We ran DFT (LDA) on Ge₇Pb (space group I4̄2m) and found that its bulk modulus K is 64 GPa.